First-principles data

formula; space group; system; method; remark; principal ¹⁷O hyperfine value (smallest in size) [MHz]; principal ¹⁷O hyperfine value (middle in size) [MHz]; principal ¹⁷O hyperfine value (largest in size) [MHz]; core-polarization part of the isotropic ¹⁷O hyperfine coupling [MHz]
monoclinic HfO2; -; F_O–N_O complex, charge +1, spin 1/2, on the O site with 3 Hf at a mean 2.08 Å and the O site with 3 Hf at a mean 2.08 Å, about C1 symmetry, nucleus: O with 3 Hf at 2.06 to 2.16 Å, 2.75 Å from the atom with the most spin; HSE06; this charge is never the stable one; -0.16; -0.51; -10.8; 2.74
quartz (SiO2); #154; C_O–P_Si complex, charge 0, spin 1/2, about C1 symmetry, nucleus: O with 1 P at 1.57 Å and 1 Si at 1.64 Å, 2.65 Å from the atom with the most spin; HSE06; -; -21.0; -21.4; -39.8; 4.29
ZnGaInO4; #10; Sn_In–Vac_Zn complex, Ga and Zn ordered in rows, charge 0, spin 1/2, on the In site with 6 O at a mean 2.19 Å, about C1 symmetry, nucleus: O with 2 Ga at 1.87 to 2.17 Å and 2 Zn at 2.00 to 2.02 Å, 2.53 Å from the atom with the most spin; HSE06; this charge is never the stable one; 1.20; 1.40; -40.4; 11.5